Relaxed structures from a DFT study of these cases:
- a 2-atom Nb cluster on Ru(0001), with a full layer of H in fcc hollows
- a single Nb adatom on Ru(0001), with a full layer of H in fcc hollows
- a 3-atom Nb cluster on Ru(0001), with a full layer of H in fcc hollows
- a 4-atom Nb cluster on Ru(0001), with a full layer of H in fcc hollows
- a 5-atom Nb cluster on Ru(0001), with a full layer of H in fcc hollows
- a 6-atom Nb cluster on Ru(0001), with a full layer of H in fcc hollows

They can include metastable forms and reference structures, such as a clean host or a free molecule. Learned potentials proposed many of the starting structures, and made any amorphous part.

A slab (H16Nb5Ru64, net moment 0.9 μB), relaxed in r2SCAN+rVV10 with the first 32 atoms held:
85
Lattice="10.788 0 0 -5.394 9.3427 0 0 0 25.9" pbc="T T F"
Ru -0.002 1.559 2
Ru 2.695 1.559 2
Ru 5.392 1.559 2
Ru 8.089 1.559 2
Ru -1.35 3.894 2
Ru 1.347 3.894 2
Ru 4.044 3.894 2
Ru 6.741 3.894 2
Ru -2.699 6.23 2
Ru -0.002 6.23 2
Ru 2.695 6.23 2
Ru 5.392 6.23 2
Ru -4.047 8.566 2
Ru -1.35 8.566 2
Ru 1.347 8.566 2
Ru 4.044 8.566 2
Ru 1.347 0.78 4.126
Ru 4.044 0.78 4.126
Ru 6.741 0.78 4.126
Ru 9.438 0.78 4.126
Ru -0.002 3.116 4.126
Ru 2.695 3.116 4.126
Ru 5.392 3.116 4.126
Ru 8.089 3.116 4.126
Ru -1.35 5.452 4.126
Ru 1.347 5.452 4.126
Ru 4.044 5.452 4.126
Ru 6.741 5.452 4.126
Ru -2.699 7.787 4.126
Ru -0.002 7.787 4.126
Ru 2.695 7.787 4.126
Ru 5.392 7.787 4.126
Ru -0.002 1.561 6.23
Ru 2.694 1.563 6.223
Ru 5.392 1.56 6.247
Ru 8.09 1.563 6.223
Ru -1.349 3.896 6.224
Ru 1.346 3.896 6.225
Ru 4.049 3.894 6.229
Ru 6.735 3.894 6.228
Ru -2.699 6.231 6.229
Ru -0.001 6.231 6.223
Ru 2.694 6.231 6.228
Ru 5.392 6.236 6.222
Ru -4.045 8.562 6.224
Ru -1.355 8.566 6.222
Ru 1.352 8.565 6.222
Ru 4.042 8.562 6.223
Ru -0.002 3.136 8.344
Ru -1.325 5.465 8.332
Ru 1.325 5.465 8.335
Ru -2.704 7.778 8.34
Ru -0.001 7.765 8.323
Ru 2.701 7.78 8.339
Ru 5.391 7.799 8.331
Ru 4.028 0.749 8.401
Ru 1.337 0.768 8.37
Ru 6.757 0.751 8.399
Ru 9.444 0.769 8.365
Ru 2.684 3.136 8.368
Ru 5.393 3.13 8.406
Ru 8.099 3.135 8.368
Ru 4.05 5.453 8.393
Ru 6.737 5.456 8.385
H -0.005 0.009 9.402
H -1.224 2.31 9.42
H 1.194 2.308 9.424
H -0.003 4.672 9.403
H -2.693 4.831 9.418
H 2.697 4.824 9.428
H -4.029 7.022 9.38
H -1.348 7.006 9.38
H 1.347 7.008 9.381
H 4.024 7.023 9.381
H -0.001 9.239 9.387
H -2.779 9.281 9.44
H 2.77 9.299 9.439
H 4.11 2.342 9.493
H 6.679 2.347 9.497
H 5.381 5.18 9.631
Nb 2.693 1.691 10.638
Nb 5.399 1.384 10.75
Nb 8.071 1.699 10.665
Nb 4.075 3.885 10.743
Nb 6.739 3.907 10.733

A slab (H16Nb5Ru64, net moment 1.6 μB), relaxed in r2SCAN+rVV10 with the first 32 atoms held:
85
Lattice="10.788 0 0 -5.394 9.3427 0 0 0 25.9" pbc="T T F"
Ru -0.002 1.559 2
Ru 2.695 1.559 2
Ru 5.392 1.559 2
Ru 8.089 1.559 2
Ru -1.35 3.894 2
Ru 1.347 3.894 2
Ru 4.044 3.894 2
Ru 6.741 3.894 2
Ru -2.699 6.23 2
Ru -0.002 6.23 2
Ru 2.695 6.23 2
Ru 5.392 6.23 2
Ru -4.047 8.566 2
Ru -1.35 8.566 2
Ru 1.347 8.566 2
Ru 4.044 8.566 2
Ru 1.347 0.78 4.126
Ru 4.044 0.78 4.126
Ru 6.741 0.78 4.126
Ru 9.438 0.78 4.126
Ru -0.002 3.116 4.126
Ru 2.695 3.116 4.126
Ru 5.392 3.116 4.126
Ru 8.089 3.116 4.126
Ru -1.35 5.452 4.126
Ru 1.347 5.452 4.126
Ru 4.044 5.452 4.126
Ru 6.741 5.452 4.126
Ru -2.699 7.787 4.126
Ru -0.002 7.787 4.126
Ru 2.695 7.787 4.126
Ru 5.392 7.787 4.126
Ru 5.396 1.547 6.215
Ru -0.011 1.568 6.234
Ru 2.685 1.571 6.202
Ru 8.098 1.57 6.221
Ru -1.356 3.891 6.244
Ru 1.326 3.899 6.203
Ru 4.035 3.907 6.214
Ru 6.733 3.891 6.211
Ru -2.688 6.235 6.22
Ru -0.005 6.237 6.236
Ru 5.385 6.225 6.232
Ru -4.053 8.57 6.24
Ru -1.351 8.562 6.23
Ru 1.353 8.566 6.233
Ru 4.032 8.575 6.244
Ru 2.7 6.233 6.271
Ru 1.372 0.778 8.326
Ru 3.986 0.796 8.311
Ru 2.667 3.116 8.323
Ru 5.306 3.087 8.34
Ru 1.319 5.442 8.337
Ru -1.339 5.47 8.345
Ru 6.736 5.488 8.312
Ru 2.708 7.766 8.347
Ru 5.402 7.762 8.34
Ru 6.754 0.763 8.37
Ru -0.027 3.114 8.389
Ru 8.065 3.143 8.406
Ru 4.073 5.431 8.409
Ru -2.692 7.785 8.351
Ru -0.005 7.813 8.398
Ru 9.422 0.755 8.506
H 2.737 0.004 9.407
H 1.411 2.407 9.41
H -2.676 4.716 9.413
H -0.016 4.658 9.416
H 2.727 4.684 9.429
H 1.309 6.929 9.375
H 4.058 6.948 9.404
H -1.313 7.043 9.421
H 6.728 6.965 9.408
H -5.314 9.314 9.351
H 6.539 2.368 9.457
H -0.785 2.055 9.644
H 0.875 8.842 9.583
H 3.406 9.269 9.843
Nb 6.333 4.221 10.54
Nb 5.221 0.967 10.58
Nb 8.062 1.798 10.555
Nb 3.879 3.21 10.604
H 4.127 1.813 12.021
H 5.021 4.252 12.016
Nb 6.187 2.467 12.348

A slab (H16Nb5Ru64), relaxed in r2SCAN+rVV10 with the first 32 atoms held:
85
Lattice="10.788 0 0 -5.394 9.3427 0 0 0 25.9" pbc="T T F"
Ru -0.002 1.559 2
Ru 2.695 1.559 2
Ru 5.392 1.559 2
Ru 8.089 1.559 2
Ru -1.35 3.894 2
Ru 1.347 3.894 2
Ru 4.044 3.894 2
Ru 6.741 3.894 2
Ru -2.699 6.23 2
Ru -0.002 6.23 2
Ru 2.695 6.23 2
Ru 5.392 6.23 2
Ru -4.047 8.566 2
Ru -1.35 8.566 2
Ru 1.347 8.566 2
Ru 4.044 8.566 2
Ru 1.347 0.78 4.126
Ru 4.044 0.78 4.126
Ru 6.741 0.78 4.126
Ru 9.438 0.78 4.126
Ru -0.002 3.116 4.126
Ru 2.695 3.116 4.126
Ru 5.392 3.116 4.126
Ru 8.089 3.116 4.126
Ru -1.35 5.452 4.126
Ru 1.347 5.452 4.126
Ru 4.044 5.452 4.126
Ru 6.741 5.452 4.126
Ru -2.699 7.787 4.126
Ru -0.002 7.787 4.126
Ru 2.695 7.787 4.126
Ru 5.392 7.787 4.126
Ru 5.41 1.54 6.186
Ru 0.006 1.558 6.228
Ru 2.709 1.573 6.176
Ru 8.082 1.582 6.211
Ru -1.351 3.888 6.248
Ru 1.326 3.903 6.204
Ru 4.061 3.915 6.205
Ru 6.741 3.894 6.241
Ru -2.695 6.219 6.194
Ru -4.058 8.569 6.226
Ru -1.353 8.573 6.224
Ru 1.341 8.558 6.227
Ru -0.012 6.233 6.261
Ru 2.698 6.228 6.257
Ru 5.384 6.231 6.284
Ru 4.054 8.567 6.27
Ru 6.772 0.739 8.346
Ru 2.692 3.141 8.258
Ru -1.329 5.434 8.344
Ru 6.751 5.485 8.345
Ru -2.698 7.793 8.342
Ru 1.436 0.783 8.44
Ru 4.037 0.79 8.403
Ru 9.403 0.794 8.365
Ru -0.019 3.116 8.394
Ru 5.34 3.055 8.401
Ru 8.067 3.143 8.387
Ru 1.332 5.441 8.353
Ru -0.016 7.839 8.406
Ru 2.655 7.785 8.351
Ru 4.093 5.423 8.509
Ru 5.371 7.872 8.479
H 8.126 0.042 9.449
H 0.004 4.642 9.423
H 2.652 4.656 9.387
H 1.309 7.003 9.399
H 4.015 6.992 9.366
H 6.741 6.978 9.401
H -1.323 7.077 9.449
H -1.182 2.234 9.555
H 7.904 4.604 9.563
H 5.289 8.353 10.149
H 4.507 5.158 10.19
Nb 0.37 0.919 10.427
Nb 6.065 3.898 10.383
Nb 5.634 1.102 10.484
Nb 3.087 2.31 10.472
Nb -2.323 8.924 10.534
H 6.899 2.394 11.255
H 1.379 2.262 11.424
H 4.744 2.846 11.504
H -3.93 9.141 11.583
H -0.703 9.138 11.593

A slab (H16Nb5Ru64, net moment 0.7 μB), relaxed in RPBE with the first 32 atoms held:
85
Lattice="10.788 0 0 -5.394 9.3427 0 0 0 25.9" pbc="T T F"
Ru -0.002 1.559 2
Ru 2.695 1.559 2
Ru 5.392 1.559 2
Ru 8.089 1.559 2
Ru -1.35 3.894 2
Ru 1.347 3.894 2
Ru 4.044 3.894 2
Ru 6.741 3.894 2
Ru -2.699 6.23 2
Ru -0.002 6.23 2
Ru 2.695 6.23 2
Ru 5.392 6.23 2
Ru -4.047 8.566 2
Ru -1.35 8.566 2
Ru 1.347 8.566 2
Ru 4.044 8.566 2
Ru 1.347 0.78 4.126
Ru 4.044 0.78 4.126
Ru 6.741 0.78 4.126
Ru 9.438 0.78 4.126
Ru -0.002 3.116 4.126
Ru 2.695 3.116 4.126
Ru 5.392 3.116 4.126
Ru 8.089 3.116 4.126
Ru -1.35 5.452 4.126
Ru 1.347 5.452 4.126
Ru 4.044 5.452 4.126
Ru 6.741 5.452 4.126
Ru -2.699 7.787 4.126
Ru -0.002 7.787 4.126
Ru 2.695 7.787 4.126
Ru 5.392 7.787 4.126
Ru -0.007 1.558 6.28
Ru 2.696 1.559 6.27
Ru 5.392 1.559 6.271
Ru 8.095 1.557 6.281
Ru -1.351 3.898 6.267
Ru 1.346 3.895 6.272
Ru 4.044 3.895 6.269
Ru 6.741 3.895 6.272
Ru -2.701 6.228 6.268
Ru 0.001 6.228 6.268
Ru 2.693 6.232 6.266
Ru 5.395 6.232 6.266
Ru -4.047 8.57 6.272
Ru -1.35 8.567 6.274
Ru 1.347 8.57 6.273
Ru 4.043 8.566 6.303
Ru 4.044 0.792 8.433
Ru 2.712 3.127 8.423
Ru 5.376 3.127 8.424
Ru 1.34 5.446 8.424
Ru 4.044 5.436 8.409
Ru 6.747 5.447 8.424
Ru -1.352 5.462 8.416
Ru 1.356 0.798 8.469
Ru 6.731 0.8 8.472
Ru 9.439 0.793 8.513
Ru -0.005 3.121 8.486
Ru 8.093 3.121 8.489
Ru -2.689 7.776 8.453
Ru -0.015 7.775 8.453
Ru 2.675 7.755 8.521
Ru 5.41 7.755 8.512
H 4.041 2.339 9.5
H 0.015 4.697 9.488
H 2.698 4.669 9.48
H 5.391 4.672 9.481
H 8.072 4.696 9.489
H 4.042 6.904 9.528
H -1.353 7.004 9.507
H -2.573 9.32 9.547
H 1.354 2.534 9.559
H 6.739 2.522 9.562
H 1.272 6.949 9.56
H -3.971 6.955 9.56
H -0.155 9.312 9.557
H 2.774 9.336 9.619
H 5.318 9.333 9.618
H -1.354 2.853 9.742
Nb -4.069 8.699 10.81
Nb 1.354 8.709 10.794
Nb 8.097 1.543 10.893
Nb 0.015 1.551 10.885
Nb 4.044 8.392 10.93

A slab (H16Nb5Ru64), relaxed in PBEsol with the first 32 atoms held:
85
Lattice="10.788 0 0 -5.394 9.3427 0 0 0 25.9" pbc="T T F"
Ru -0.002 1.559 2
Ru 2.695 1.559 2
Ru 5.392 1.559 2
Ru 8.089 1.559 2
Ru -1.35 3.894 2
Ru 1.347 3.894 2
Ru 4.044 3.894 2
Ru 6.741 3.894 2
Ru -2.699 6.23 2
Ru -0.002 6.23 2
Ru 2.695 6.23 2
Ru 5.392 6.23 2
Ru -4.047 8.566 2
Ru -1.35 8.566 2
Ru 1.347 8.566 2
Ru 4.044 8.566 2
Ru 1.347 0.78 4.126
Ru 4.044 0.78 4.126
Ru 6.741 0.78 4.126
Ru 9.438 0.78 4.126
Ru -0.002 3.116 4.126
Ru 2.695 3.116 4.126
Ru 5.392 3.116 4.126
Ru 8.089 3.116 4.126
Ru -1.35 5.452 4.126
Ru 1.347 5.452 4.126
Ru 4.044 5.452 4.126
Ru 6.741 5.452 4.126
Ru -2.699 7.787 4.126
Ru -0.002 7.787 4.126
Ru 2.695 7.787 4.126
Ru 5.392 7.787 4.126
Ru -0.002 1.559 6.221
Ru 2.696 1.559 6.216
Ru 5.391 1.56 6.216
Ru 8.091 1.558 6.222
Ru -1.351 3.899 6.215
Ru 1.347 3.895 6.216
Ru 4.044 3.897 6.214
Ru 6.739 3.895 6.216
Ru -2.701 6.228 6.219
Ru 0.001 6.228 6.218
Ru 2.692 6.229 6.213
Ru 5.395 6.229 6.212
Ru -4.046 8.57 6.22
Ru -1.35 8.571 6.223
Ru 1.346 8.571 6.221
Ru 4.043 8.567 6.243
Ru 4.044 0.795 8.33
Ru 2.714 3.129 8.318
Ru 5.374 3.129 8.319
Ru 1.341 5.441 8.321
Ru 4.044 5.435 8.31
Ru 6.746 5.44 8.321
Ru -1.352 5.463 8.32
Ru 1.357 0.807 8.371
Ru 6.729 0.808 8.371
Ru 9.438 0.804 8.374
Ru -0.004 3.124 8.367
Ru 8.092 3.123 8.37
Ru 2.683 7.747 8.401
Ru 5.404 7.748 8.397
Ru -2.685 7.777 8.353
Ru -0.02 7.776 8.354
H 8.193 0.006 9.425
H 10.682 0.005 9.426
H 4.041 2.342 9.379
H 1.362 2.504 9.415
H 6.732 2.496 9.419
H 0.015 4.692 9.366
H 2.696 4.666 9.362
H 5.392 4.668 9.363
H 8.072 4.691 9.367
H -3.964 6.933 9.424
H 1.266 6.93 9.424
H 4.041 6.916 9.402
H -1.353 6.998 9.391
H -2.581 9.323 9.416
H -0.146 9.316 9.424
H -1.352 2.873 9.615
Nb -4.136 8.672 10.602
Nb 1.415 8.686 10.589
Nb 8.131 1.545 10.717
Nb -0.026 1.559 10.707
Nb 4.042 8.429 10.782

A slab (H16Nb6Ru64, net moment 0.7 μB), relaxed in r2SCAN+rVV10 with the first 32 atoms held:
86
Lattice="10.788 0 0 -5.394 9.3427 0 0 0 25.9" pbc="T T F"
Ru -0.002 1.559 2
Ru 2.695 1.559 2
Ru 5.392 1.559 2
Ru 8.089 1.559 2
Ru -1.35 3.894 2
Ru 1.347 3.894 2
Ru 4.044 3.894 2
Ru 6.741 3.894 2
Ru -2.699 6.23 2
Ru -0.002 6.23 2
Ru 2.695 6.23 2
Ru 5.392 6.23 2
Ru -4.047 8.566 2
Ru -1.35 8.566 2
Ru 1.347 8.566 2
Ru 4.044 8.566 2
Ru 1.347 0.78 4.126
Ru 4.044 0.78 4.126
Ru 6.741 0.78 4.126
Ru 9.438 0.78 4.126
Ru -0.002 3.116 4.126
Ru 2.695 3.116 4.126
Ru 5.392 3.116 4.126
Ru 8.089 3.116 4.126
Ru -1.35 5.452 4.126
Ru 1.347 5.452 4.126
Ru 4.044 5.452 4.126
Ru 6.741 5.452 4.126
Ru -2.699 7.787 4.126
Ru -0.002 7.787 4.126
Ru 2.695 7.787 4.126
Ru 5.392 7.787 4.126
Ru 0.003 1.556 6.226
Ru 2.696 1.562 6.23
Ru 5.389 1.557 6.227
Ru 8.089 1.559 6.241
Ru -1.351 3.894 6.241
Ru 1.346 3.887 6.227
Ru 4.045 3.888 6.227
Ru 6.74 3.895 6.246
Ru -2.699 6.235 6.228
Ru -0.008 6.233 6.227
Ru 2.696 6.23 6.22
Ru 5.399 6.233 6.228
Ru -4.05 8.564 6.23
Ru -1.348 8.565 6.231
Ru 1.341 8.57 6.226
Ru 4.05 8.57 6.227
Ru 1.363 5.46 8.307
Ru 4.028 5.46 8.308
Ru 2.696 7.769 8.307
Ru 1.357 0.774 8.425
Ru 4.037 0.776 8.425
Ru 6.758 0.755 8.384
Ru 9.42 0.758 8.384
Ru 0.009 3.143 8.382
Ru 2.693 3.134 8.405
Ru 5.375 3.14 8.391
Ru 8.092 3.115 8.359
Ru -1.321 5.448 8.381
Ru 6.713 5.454 8.391
Ru -2.698 7.797 8.424
Ru 0.015 7.777 8.407
Ru 5.376 7.78 8.407
H 6.868 2.437 9.423
H 9.3 2.42 9.434
H 8.07 4.513 9.426
H 0.011 4.68 9.392
H 2.698 4.721 9.369
H 5.377 4.682 9.39
H 1.393 6.981 9.367
H 4.002 6.982 9.368
H 2.695 9.33 9.393
H -2.692 9.341 9.735
H 1.384 2.959 9.831
H 4.059 2.953 9.841
H -0.79 6.726 9.821
H 6.206 6.705 9.824
H 0.529 9.004 9.824
H 4.873 8.994 9.825
Nb 0.065 1.517 10.461
Nb 5.353 1.516 10.479
Nb -2.685 6.293 10.475
Nb 2.711 1.687 10.724
Nb -4.147 8.495 10.732
Nb -1.234 8.502 10.729

A slab (H16Nb6Ru64), relaxed in r2SCAN+rVV10 with the first 32 atoms held:
86
Lattice="10.788 0 0 -5.394 9.3427 0 0 0 25.9" pbc="T T F"
Ru -0.002 1.559 2
Ru 2.695 1.559 2
Ru 5.392 1.559 2
Ru 8.089 1.559 2
Ru -1.35 3.894 2
Ru 1.347 3.894 2
Ru 4.044 3.894 2
Ru 6.741 3.894 2
Ru -2.699 6.23 2
Ru -0.002 6.23 2
Ru 2.695 6.23 2
Ru 5.392 6.23 2
Ru -4.047 8.566 2
Ru -1.35 8.566 2
Ru 1.347 8.566 2
Ru 4.044 8.566 2
Ru 1.347 0.78 4.126
Ru 4.044 0.78 4.126
Ru 6.741 0.78 4.126
Ru 9.438 0.78 4.126
Ru -0.002 3.116 4.126
Ru 2.695 3.116 4.126
Ru 5.392 3.116 4.126
Ru 8.089 3.116 4.126
Ru -1.35 5.452 4.126
Ru 1.347 5.452 4.126
Ru 4.044 5.452 4.126
Ru 6.741 5.452 4.126
Ru -2.699 7.787 4.126
Ru -0.002 7.787 4.126
Ru 2.695 7.787 4.126
Ru 5.392 7.787 4.126
Ru 0.004 1.574 6.213
Ru 2.708 1.566 6.205
Ru 8.08 1.569 6.207
Ru -1.348 3.889 6.247
Ru 6.736 3.892 6.244
Ru -2.702 6.235 6.247
Ru -0.007 6.227 6.233
Ru 2.69 6.216 6.216
Ru 5.396 6.217 6.207
Ru -4.032 8.563 6.213
Ru 1.332 8.568 6.216
Ru 4.039 8.563 6.195
Ru 5.393 1.561 6.254
Ru 1.341 3.886 6.254
Ru 4.046 3.894 6.253
Ru -1.36 8.565 6.254
Ru 1.384 0.802 8.336
Ru 4.025 0.808 8.347
Ru 9.406 0.786 8.297
Ru 2.71 3.086 8.347
Ru -1.344 5.456 8.32
Ru 2.656 7.764 8.29
Ru 5.381 7.756 8.297
Ru 6.743 0.785 8.352
Ru -0.023 3.094 8.416
Ru 5.377 3.107 8.356
Ru 8.102 3.095 8.412
Ru 1.34 5.462 8.408
Ru 4.049 5.451 8.351
Ru 6.728 5.473 8.412
Ru -2.728 7.78 8.416
Ru 0.004 7.777 8.41
H 5.37 9.331 9.009
H 2.65 0.003 9.432
H 5.326 0.007 9.392
H 1.324 2.297 9.432
H 4.049 2.341 9.434
H 0.069 4.628 9.398
H 2.667 4.614 9.391
H 7.984 4.612 9.376
H -1.353 7.091 9.399
H 6.813 2.341 9.463
H 5.431 4.738 9.465
H 3.945 7.136 9.489
H 2.75 9.196 9.487
H -1.386 3.037 9.644
H -3.463 6.629 9.643
H 0.912 6.753 9.721
Nb 8.612 1.345 10.643
Nb 5.467 6.796 10.647
Nb 2.694 6.314 10.739
Nb 1.418 8.515 10.74
Nb 0.28 0.17 10.795
Nb 3.745 8.397 12.077

A slab (H16Nb6Ru64), relaxed in r2SCAN+rVV10 with the first 32 atoms held:
86
Lattice="10.788 0 0 -5.394 9.3427 0 0 0 25.9" pbc="T T F"
Ru -0.002 1.559 2
Ru 2.695 1.559 2
Ru 5.392 1.559 2
Ru 8.089 1.559 2
Ru -1.35 3.894 2
Ru 1.347 3.894 2
Ru 4.044 3.894 2
Ru 6.741 3.894 2
Ru -2.699 6.23 2
Ru -0.002 6.23 2
Ru 2.695 6.23 2
Ru 5.392 6.23 2
Ru -4.047 8.566 2
Ru -1.35 8.566 2
Ru 1.347 8.566 2
Ru 4.044 8.566 2
Ru 1.347 0.78 4.126
Ru 4.044 0.78 4.126
Ru 6.741 0.78 4.126
Ru 9.438 0.78 4.126
Ru -0.002 3.116 4.126
Ru 2.695 3.116 4.126
Ru 5.392 3.116 4.126
Ru 8.089 3.116 4.126
Ru -1.35 5.452 4.126
Ru 1.347 5.452 4.126
Ru 4.044 5.452 4.126
Ru 6.741 5.452 4.126
Ru -2.699 7.787 4.126
Ru -0.002 7.787 4.126
Ru 2.695 7.787 4.126
Ru 5.392 7.787 4.126
Ru 2.698 1.523 6.212
Ru 0.028 1.579 6.212
Ru 8.089 1.569 6.214
Ru 1.34 3.898 6.229
Ru 4.052 3.89 6.215
Ru -2.707 6.226 6.214
Ru 0 6.218 6.213
Ru 2.705 6.238 6.213
Ru -4.08 8.581 6.212
Ru -1.344 8.57 6.229
Ru 1.334 8.57 6.213
Ru 4.044 8.558 6.23
Ru 5.396 1.551 6.255
Ru -1.346 3.901 6.255
Ru 6.741 3.895 6.26
Ru 5.385 6.231 6.255
Ru 9.451 0.81 8.291
Ru 2.716 3.088 8.291
Ru -2.732 7.784 8.291
Ru 4.087 0.733 8.41
Ru 1.346 0.78 8.37
Ru 6.746 0.777 8.409
Ru 5.387 3.119 8.371
Ru 8.089 3.11 8.371
Ru 0.017 3.178 8.41
Ru 1.433 5.449 8.365
Ru 4.038 5.448 8.41
Ru -1.351 5.459 8.412
Ru 6.746 5.455 8.372
Ru -0.046 7.715 8.366
Ru 5.329 7.773 8.411
Ru 2.653 7.862 8.364
H -1.331 2.318 9.412
H 4.016 2.331 9.412
H 6.721 2.308 9.416
H -2.663 4.669 9.418
H 5.376 4.706 9.416
H -4.04 7.037 9.413
H 2.741 0.029 9.466
H 1.301 2.368 9.466
H 5.388 9.29 9.467
Nb 2.209 4.062 10.541
Nb -1.65 7.735 10.546
Nb 3.464 9.244 10.545
Nb 0.105 5.69 10.56
Nb 3.107 6.606 10.558
Nb 0.813 8.741 10.56
H 1.343 7.012 11.36
H 7.458 0.458 11.72
H 0.668 4.201 11.723
H 3.386 4.996 11.723
H -1.431 6.246 11.726
H 4.112 7.839 11.725
H -0.757 9.002 11.723

A slab (H16Nb6Ru64), relaxed in RPBE with the first 32 atoms held:
86
Lattice="10.788 0 0 -5.394 9.3427 0 0 0 25.9" pbc="T T F"
Ru -0.002 1.559 2
Ru 2.695 1.559 2
Ru 5.392 1.559 2
Ru 8.089 1.559 2
Ru -1.35 3.894 2
Ru 1.347 3.894 2
Ru 4.044 3.894 2
Ru 6.741 3.894 2
Ru -2.699 6.23 2
Ru -0.002 6.23 2
Ru 2.695 6.23 2
Ru 5.392 6.23 2
Ru -4.047 8.566 2
Ru -1.35 8.566 2
Ru 1.347 8.566 2
Ru 4.044 8.566 2
Ru 1.347 0.78 4.126
Ru 4.044 0.78 4.126
Ru 6.741 0.78 4.126
Ru 9.438 0.78 4.126
Ru -0.002 3.116 4.126
Ru 2.695 3.116 4.126
Ru 5.392 3.116 4.126
Ru 8.089 3.116 4.126
Ru -1.35 5.452 4.126
Ru 1.347 5.452 4.126
Ru 4.044 5.452 4.126
Ru 6.741 5.452 4.126
Ru -2.699 7.787 4.126
Ru -0.002 7.787 4.126
Ru 2.695 7.787 4.126
Ru 5.392 7.787 4.126
Ru -0.003 1.553 6.279
Ru 2.705 1.561 6.261
Ru 5.387 1.562 6.277
Ru 8.119 1.573 6.256
Ru -1.377 3.912 6.256
Ru 1.347 3.903 6.264
Ru 4.043 3.888 6.304
Ru 6.739 3.862 6.255
Ru -2.694 6.232 6.28
Ru -0.007 6.235 6.304
Ru 2.695 6.231 6.313
Ru 5.385 6.227 6.265
Ru -4.054 8.571 6.262
Ru -1.352 8.556 6.261
Ru 1.354 8.562 6.262
Ru 4.05 8.568 6.305
Ru 6.758 0.781 8.375
Ru -0.012 3.133 8.379
Ru 6.726 5.429 8.38
Ru 4.09 0.717 8.466
Ru 1.378 0.85 8.453
Ru 9.502 0.765 8.516
Ru 2.691 3.11 8.497
Ru 5.346 3.07 8.516
Ru 8.088 3.115 8.461
Ru 1.344 5.445 8.462
Ru -1.368 5.511 8.515
Ru 4.048 5.453 8.461
Ru -2.776 7.778 8.465
Ru -0.008 7.797 8.499
Ru 2.689 7.792 8.467
Ru 5.401 7.788 8.503
H 8.08 0.026 9.531
H -0.019 4.649 9.529
H 2.712 4.642 9.523
H 5.419 4.662 9.527
H 1.314 7.006 9.524
H 4.058 7.042 9.525
H 9.455 2.294 9.588
H 6.701 2.351 9.58
H -2.665 4.705 9.585
Nb 5.789 0.612 10.7
Nb 3.291 1.698 10.694
Nb 0.633 2.323 10.691
Nb -3.634 6.405 10.684
Nb -1.488 8.016 10.711
Nb -4.438 8.998 10.704
H 2.713 0.012 11.582
H 2.087 2.876 11.806
H 5.958 7.369 11.831
H 0.16 8.417 11.816
H -0.019 0.919 11.876
H 4.887 1.884 11.857
H -2.094 6.534 11.877

A slab (H16Nb6Ru64), relaxed in PBEsol with the first 32 atoms held:
86
Lattice="10.788 0 0 -5.394 9.3427 0 0 0 25.9" pbc="T T F"
Ru -0.002 1.559 2
Ru 2.695 1.559 2
Ru 5.392 1.559 2
Ru 8.089 1.559 2
Ru -1.35 3.894 2
Ru 1.347 3.894 2
Ru 4.044 3.894 2
Ru 6.741 3.894 2
Ru -2.699 6.23 2
Ru -0.002 6.23 2
Ru 2.695 6.23 2
Ru 5.392 6.23 2
Ru -4.047 8.566 2
Ru -1.35 8.566 2
Ru 1.347 8.566 2
Ru 4.044 8.566 2
Ru 1.347 0.78 4.126
Ru 4.044 0.78 4.126
Ru 6.741 0.78 4.126
Ru 9.438 0.78 4.126
Ru -0.002 3.116 4.126
Ru 2.695 3.116 4.126
Ru 5.392 3.116 4.126
Ru 8.089 3.116 4.126
Ru -1.35 5.452 4.126
Ru 1.347 5.452 4.126
Ru 4.044 5.452 4.126
Ru 6.741 5.452 4.126
Ru -2.699 7.787 4.126
Ru -0.002 7.787 4.126
Ru 2.695 7.787 4.126
Ru 5.392 7.787 4.126
Ru 0.001 1.557 6.221
Ru 2.695 1.564 6.223
Ru 5.39 1.557 6.221
Ru 8.089 1.558 6.232
Ru -1.35 3.895 6.232
Ru 1.343 3.889 6.219
Ru 4.047 3.889 6.219
Ru 6.74 3.895 6.232
Ru -2.699 6.233 6.221
Ru -0.008 6.23 6.219
Ru 2.695 6.23 6.214
Ru 5.399 6.23 6.219
Ru -4.052 8.563 6.223
Ru -1.346 8.563 6.224
Ru 1.344 8.572 6.219
Ru 4.047 8.572 6.219
Ru 8.089 3.115 8.331
Ru 1.365 5.462 8.297
Ru 4.025 5.462 8.297
Ru 2.695 7.766 8.297
Ru 1.354 0.776 8.394
Ru 4.037 0.776 8.392
Ru 6.752 0.762 8.379
Ru 9.425 0.762 8.381
Ru 0.008 3.136 8.38
Ru 2.695 3.138 8.402
Ru 5.38 3.134 8.38
Ru -1.328 5.451 8.38
Ru 6.718 5.451 8.381
Ru -2.699 7.795 8.393
Ru 0.018 7.776 8.401
Ru 5.373 7.777 8.402
H 6.862 2.417 9.407
H 9.311 2.411 9.41
H 8.084 4.528 9.406
H 0.005 4.677 9.384
H 2.697 4.72 9.365
H 5.385 4.677 9.383
H 1.388 6.985 9.365
H 4.002 6.984 9.365
H 2.695 9.336 9.383
H 2.698 0.002 9.662
H 1.377 2.996 9.754
H 4.028 2.99 9.755
H -0.768 6.701 9.753
H 6.161 6.704 9.754
H 0.555 8.995 9.754
H 4.838 8.989 9.755
Nb 0.083 1.51 10.452
Nb 5.314 1.509 10.463
Nb -2.698 6.326 10.458
Nb 2.702 1.674 10.677
Nb -4.143 8.508 10.68
Nb -1.247 8.508 10.676
